{"compound": "reaction Rh(EtCp)(chd)* → Rh(chd)* + (EtCp)* on Rh(111) precovered with 10.2 H per nm²", "system": "1.57 nm² cell, chd: 1,3-cyclohexadiene", "method": "rev-vdW-DF2", "remark": "DFT didn't follow the whole path; the saddle is mainly another motion than the bond's breaking", "Rh-C distance in the transition state (breaking bond) [Å]": 2.29, "magnitude of the transition state's imaginary frequency (rigid slab) [cm-1]": 38, "net Bader charge on the adsorbate in the transition state [e]": 0.23, "zero-point correction to the forward barrier [eV]": -0.08}
{"compound": "InAlP2 (P-4m2) with Be on 3.12% of the In sites (3.4×10²⁰ cm⁻³)", "system": "ordered alloy, periodic array of neutral dopants, at the undoped r2SCAN lattice, no spin-orbit coupling", "method": "r²SCAN", "remark": "not checked against measurements", "Fermi level below the valence band edge (undoped host with as many holes in jellium) [eV]": 0.151}
{"compound": "4H-silicon carbide", "space_group": "P63mc, no. 186", "system": "H_i-N_C complex, on the quasi-cubic site of C, net spin 1 μB at charge +1 and 0 μB at charge 0", "method": "r²SCAN", "remark": "one charge is never the lowest (negative U); from an extrapolated curve; such values missed their lab check", "relaxation energy (charge +1, from the geometry of charge 0) [eV]": 0.59, "Huang Rhys factor (charge +1, from the geometry of charge 0)": 9.6}
{"compound": "hexagonal Ti2AlC", "space_group": "P63/mmc, no. 194", "system": "MAX-phase structure, in tension along [10-10], other stresses relaxed", "method": "r²SCAN", "remark": "past the first instability in r2SCAN", "transverse strain (along [-12-10], at 15% tensile strain) [%]": -1.9, "transverse strain (along [-12-10], at 17.5% tensile strain) [%]": -2.2, "transverse strain (along [-12-10], at 20% tensile strain) [%]": -2.5, "transverse strain (along [-12-10], at 22.5% tensile strain) [%]": -2.8, "transverse strain (along [-12-10], at 25% tensile strain) [%]": -2.8}
{"compound": "Co(tmeda)Cl2(ads) + SiH3(ads) → Co(tmeda)Cl(ads) + SiH3Cl(ads) on CoSi2(110) with mixed Co/Si termination", "system": "tmeda: tetramethylethylenediamine", "method": "harmonic transition-state theory on optB88-vdW//rev-vdW-DF2", "remark": "the same calculation in rev-vdW-DF2 missed its lab check on barriers; only an estimate, as no saddle converged; further bonds break past the saddle", "log10 of the forward rate constant in s⁻¹ (200 °C, per site at unit coverages)": 6.7, "log10 of the forward rate constant in s⁻¹ (300 °C, per site at unit coverages)": 7.8, "log10 of the forward rate constant in s⁻¹ (400 °C, per site at unit coverages)": 8.7, "log10 of the backward rate constant in s⁻¹ (300 °C, per site at unit coverages)": 8.5}
{"compound": "amorphous mixed oxide of indium, gallium and zinc in the atomic proportions 2:1:3", "system": "Ga atom (bonded to 5 O; 2.67 Å from the defect) at interstitial H (charge -1; as a hydroxyl; nearest metals Zn at 2.5 Å, Ga at 2.7 Å, Zn at 2.7 Å, In at 2.9 Å and In at 2.9 Å)", "method": "LAK on r2SCAN geometries", "remark": "such values missed their lab check; a learned potential made the glass; it may ionize in a larger cell; metals trap two of the electrons, and in HSE06 such forms are almost never as stable as charge +1; includes a lasting rearrangement of the glass; the sign means little, as η is near 1", "quadrupole coupling C_Q of ⁷¹Ga [MHz]": -12.0}
{"compound": "F/Si(100) at a coverage of 13.5 atoms/nm² (starting from the clean p(2×2) buckled-dimer surface)", "system": "one impact of a neutral 35 eV Ar atom, incident along the normal, aimed at a point 0.1 Å from the highest Si atom, on a line that passes 1.30 Å from F 0.8 Å above the top and 1.50 Å from F 0.6 Å above the top, slab at 0 K, depths below the host's highest atom, negative above it", "method": "r2SCAN molecular dynamics", "remark": "one trajectory, not a mean", "gain in potential energy (at 1 fs) [eV]": -0.03, "gain in potential energy (at 6 fs) [eV]": 0.15, "gain in potential energy (at 11 fs) [eV]": 1.86, "gain in potential energy (at 16.4 fs) [eV]": 8.91, "gain in potential energy (at 21.8 fs) [eV]": 18.11, "gain in potential energy (at 27.8 fs) [eV]": 13.26}
{"compound": "alpha-Al2O3", "space_group": "R-3c", "system": "interstitial Ir, charge -2, spin 1/2, about C1 symmetry, nucleus: O with 4 Al at 1.81 to 2.14 Å, 4.48 Å from the atom with the most spin", "method": "r2SCAN on HSE06 geometries", "remark": "a lower, rearranged state exists; in a test radical the isotropic part was over 25% off the all-electron value", "isotropic ¹⁷O hyperfine coupling a [MHz]": -11.9, "axial ¹⁷O hyperfine coupling b (A∥ = a + 2b) [MHz]": -2.50}
{"compound": "clean β-Si3N4(10-10) surface", "system": "C atom (in C2H3O2; bonded to 2 O and C) of reacted acetic acid (split into C2H3O2 (on Si) and H (on N)), coverage 0.76 per nm²", "method": "r2SCAN on r2SCAN+rVV10 geometries", "remark": "other products may be lower; less sure, as electrons probably drifted into a level that the hole pulls down", "Bader charge of C (with the core hole, counting its charge) [e]": 0.37, "adsorbate's gain of Bader electrons with the core hole (which overstates the charge transfer)": 0.85}
{"compound": "amorphous InGaZnO4 of low density (5.24 g/cm³)", "system": "O atom (neighbours Zn at 1.93 Å (which has 3 O), In at 2.11 Å (5 O), In at 2.14 Å (5 O); 3.42 Å from the defect) at an O vacancy (charge +2; the missing O was bonded to 2 Ga and 1 Zn; nearest metals Ga at 2.2 Å, Zn at 2.3 Å, Ga at 2.6 Å, Zn at 3.0 Å and Ga at 3.3 Å), 1 eV broadening, energy scale calibrated to ZnO's measured peak", "method": "r2SCAN with a full core hole", "remark": "such values missed their lab check; a learned potential made the glass; the structure isn't a minimum in HSE06; includes a lasting rearrangement of the glass", "onset of the O K-edge absorption (where the cross-section reaches 0.25 Mb) [eV]": 530.80, "centroid of the O K-edge absorption (over 528 to 548 eV) [eV]": 538.41, "peak energy of the O K-edge absorption (1st of 4 peaks) [eV]": 532.2, "peak energy of the O K-edge absorption (2nd of 4 peaks) [eV]": 534.7, "peak energy of the O K-edge absorption (3rd of 4 peaks) [eV]": 536.9, "peak energy of the O K-edge absorption (4th of 4 peaks) [eV]": 541.4}
{"compound": "layered hexagonal (held flat) ZnO with Be on 8.33% of the cation sites", "system": "clamped to the wurtzite phase's (0001) plane at +3% biaxial strain, one quasi-random Zn44Be4O48 cell", "method": "r2SCAN+rVV10", "remark": "the same calculation in HSE06 missed its lab check", "calculated band gap (counting any defect levels) [eV]": 1.65}
{"compound": "the reaction Ru(C2H5)Cp(CO)* → Ru(C2H5)(CO)* + (Cp)* on Ru(10-11)", "method": "harmonic transition-state theory on RPBE//rev-vdW-DF2", "remark": "a bond is so stretched that an adsorbate may be little more than its pieces; only an estimate, as no saddle converged", "log10 of the forward rate constant in s⁻¹ (200 °C)": 11.1, "log10 of the forward rate constant in s⁻¹ (300 °C)": 11.3, "log10 of the forward rate constant in s⁻¹ (400 °C)": 11.5}
{"compound": "ZB gallium(III) arsenide", "system": "Si_As-Se_As complex, charge 0, atom: Si with 4 Ga at 2.37 to 2.38 Å, part of the defect", "method": "HSE06 ΔSCF on r2SCAN geometries", "remark": "such values missed their lab check; one k-point can split like atoms by about 0.3 eV; the frozen core may make Si's shifts 10 to 20% too large", "core-level Si 2p binding-energy shift (relative to Si on Ga's site at charge +1) [eV]": -2.76}
{"compound": "wurtzite aluminum nitride", "space_group": "P63mc, no. 186", "system": "Li_Al-B_Al complex, charge -1, spin 1/2, about C1 symmetry, nucleus: Al with 4 N at 1.88 to 1.93 Å, 4.31 Å from the atom with the most spin", "method": "r2SCAN on HSE06 geometries", "remark": "the isotropic part lacks core polarization", "isotropic ²⁷Al hyperfine coupling a [MHz]": 9.65, "axial ²⁷Al hyperfine coupling b (A∥ = a + 2b) [MHz]": 2.92}
{"compound": "the first transition state in the aqueous cleavage of the Si-O bond of Si(GeH3)3-OH (a cluster model of SiGe) by F⁻", "system": "3 further explicit waters, etchant at 1 mol/L, associative path; at this point: Si-F forms", "method": "B3LYP-D4/C-PCM", "Si-O distance (bond to the leaving group) [Å]": 1.674, "magnitude of the imaginary frequency [cm-1]": 98, "Si-F distance (forming bond) [Å]": 2.175, "angle between the forming bond and the bond to the leaving group [degrees]": 85}
{"compound": "cleavage of the Ga–O bond of [Ga(OH)3-OSi(OH)3]⁻ (a cluster model for gallium silicate) by OH⁻ in water", "system": "3 further explicit waters, etchant at 1 mol/L, hydrolysis", "method": "ωB97M-V/C-PCM//B3LYP-D4", "remark": "this method missed its lab check; continuum solvation is poor at so high a charge; the metal has fewer neighbors than in many solids, so may react far more easily than its film; the metal may hold too few waters; ωB97M-V's barriers on metals are below measured ones; forms with a further bridge, which can be much lower, were left out", "Gibbs energy barrier at 25 °C (largest rise from the reactants or any minimum reached first) [kJ/mol]": 33.3, "log10 of the Eyring rate per bond in s⁻¹ (25 °C, 1 mol/L of etchant)": 7.0}
{"compound": "hexagonal niobium disilicide", "space_group": "P6222, no. 180", "system": "vanadium diffusion via vacancies, on Nb's site, paired with a vacancy of Nb", "method": "optB86b-vdW on r2SCAN geometries", "remark": "not checked against measurements; an upper bound; activation energies built on it missed their lab check", "migration barrier (along [001]) [eV]": 4.79, "upper bound on the migration barrier (in all three dimensions) [eV]": 4.91, "top of the highest hop in which the guest moves (above the lowest guest-vacancy pair) [eV]": 4.33}
{"compound": "C_O + H near the interface of amorphous Al2O3 on amorphous InGa3Zn2O8", "system": "1.0 Å into the amorphous InGa3Zn2O8 from interface 1", "method": "HISS", "remark": "one site in one model; a metastable level in HSE06; the passivant doesn't stay bonded at the defect; includes a wider rearrangement of the stack; an unsure charge correction; its depth differs with its charge; the same calculation in HSE06 missed its lab check", "transition level above valence band of amorphous InGa3Zn2O8 (+6/+5) [eV]": 2.06}
{"compound": "reaction Ti(N(CH3)2)3Cp(g) + 2 SiH3CH3(g) → TiSi2(s) + 3 CH3NCH2(g) + 7/3 CH3CCH(g) + 16/3 H2(g)", "method": "RPBE//rev-vdW-DF2", "remark": "this method missed its lab check, putting depositions too far uphill", "electronic reaction energy [eV]": 7.51, "reaction free energy with each gas at 1 bar (200 °C) [eV]": 1.48, "reaction free energy with each gas at 1 bar (300 °C) [eV]": 0.42, "reaction free energy with each gas at 1 bar (400 °C) [eV]": -0.65}
{"compound": "bare Ta(110) surface", "system": "C atom (in C3H9Si; bonded to 3 H and Si, and to Ta of the surface; one of 2 alike) of reacted SiHMe3 (split into C3H9Si (on Ta) and H (on Ta)), coverage 0.81 per nm²", "method": "PBEsol ΔSCF on r2SCAN+rVV10 geometries", "remark": "its lab check passed, but had no case like this; other products may be lower", "core-level C 1s binding energy (from the Fermi level, calibrated to one measured line) [eV]": 283.97}
{"compound": "reaction Al(N(CH3)2)3* → Al(N(CH3)2)2* + N(CH3)2* on Al/Cu-terminated θ-CuAl2(101)", "method": "rev-vdW-DF2", "remark": "this method missed its lab check", "activation barrier from the adsorbed reactant [eV]": 0.47, "energy of the transition state relative to the gas-phase reactant [eV]": -1.93}
{"compound": "α-cristobalite SiO2(101) slab bearing 4.9 single silanols (≡Si-OH) per square nanometer of surface", "system": "band of the symmetric C-H stretch of CH2 bonded to two C (one mode per cell) at the reacting site after the step Ru(chd)(CO)3 → Ru(chd)(CO)2* + CO (chd = 1,3-cyclohexadiene), 1.6 nm² cell", "method": "PBEsol", "remark": "such values missed their lab check in r2SCAN+rVV10; the product may have lower forms", "harmonic wavenumber [cm-1]": 2937}
{"compound": "GaN (wurtzite), Li content 8.33% and Ti content 16.7% of cation sites", "system": "stress-free, one quasi-random Ga36Ti8Li4N48 cell, single domain", "method": "r²SCAN", "remark": "the same calculation in r2SCAN+rVV10 missed its lab check", "piezoelectric constant d33 [pm/V]": 4.5, "piezoelectric constant d31 [pm/V]": -1.8, "piezoelectric constant d15 [pm/V]": -2.2, "piezoelectric constant d33,f of a clamped film (along c) [pm/V]": 3.28}
{"compound": "a regular Ge-Ge bond with added H and OH near the interface of GeO2 on Ge(001)", "system": "1.1 Å into the Ge from interface 1", "method": "r²SCAN", "remark": "one site in one model; a lower structure may be missing; not checked against measurements", "binding energy (positive if bound) relative to a free H atom and a free OH radical (charge 0 before and after) [eV]": 5.08, "binding energy (positive if bound) relative to a free H atom and a free OH radical (Fermi level at the VBM of Ge) [eV]": 5.08, "binding energy (positive if bound) relative to a free H atom and a free OH radical (Fermi level at mid-gap of Ge) [eV]": 5.08, "binding energy (positive if bound) relative to a free H atom and a free OH radical (Fermi level at the CBM of Ge) [eV]": 5.08}